Within r²SCAN ΔSCF on HSE06 geometries, an Al atom (bonded to 4 O at 1.69 to 1.99 Å; 3.2 Å from the defect's centre; 1.2 Å into the amorphous Al2O3 from the interface) at an O vacancy with added 2 H (charge +4; 0.3 Å into the amorphous In3GaZn2O8 from the interface) in a stack of amorphous Al2O3 on amorphous In3GaZn2O8 (remark: atoms' shifts narrowly missed their lab check; one small model of the interface; includes a wider rearrangement of the stack; the passivant doesn't stay bonded at the defect; a lower structure may be missing; the frozen core made Al's shifts 12% off in test molecules) is found to have an Al 2p BE shift vs. the same atom without the defect of 1.51 eV.

An Al atom (bonded to 4 O at 1.76 to 1.78 Å; 5.1 Å into the amorphous Al2O3 from the interface) in a stack of amorphous Al2O3 on amorphous Si3N4 was studied in PBEsol ΔSCF on HSE06 geometries (remark: atoms' shifts narrowly missed their lab check; one small model of the interface; the frozen core made Al's shifts 12% off in test molecules), where its aluminum 2p binding energy minus its average over the interior of the amorphous Al2O3 layer equals -0.04 eV, its initial-state Al 2p core-level shift with respect to the average line position inside the a-Al2O3 equals -0.01 eV and its final-state (relaxation) component of the Al 2p chemical shift referenced to the mean peak position inside the amorphous Al2O3 equals -0.03 eV.